Compound & Space group & Case & Functional & Remark & Result \\
\hline
hexagonal LaKO$_2$ & P6$_3$/mmc, no. 194 & under 10 GPa pressure & HSE06+BSE & doubtful & lowest direct exciton binding energy 0.629 eV; n(589 nm) with excitonic effects 2.009 \\
LiAgC2 & P-6m2 & +3% biaxial strain in the (0001) plane & HSE06+BSE & - & lowest direct exciton binding energy 0.498 eV; energy of the first bright exciton 3.026 eV; n(589 nm) with excitonic effects 2.345 \\
trigonal CsScSe$_2$O$_8$ & P$\bar{3}$m1, no. 164 & in the ScTlSe$_2$O$_8$ lattice & HSE06+BSE & - & lowest direct exciton binding energy 1.925 eV; energy of the first bright exciton 3.975 eV; optical reflectivity at a wavelength of 589 nm 8.128 %; RI at 589 nm 1.798 \\
orthorhombic C$_4$H$_{11}$NO$_2$S & Pmn2$_1$, no. 31 & applied [100]–[001] shear of +2.25% & G0W0+BSE & - & lowest direct exciton binding energy 1.670 eV; energy of the first bright exciton 8.002 eV; n(589 nm) with excitonic effects 1.603 \\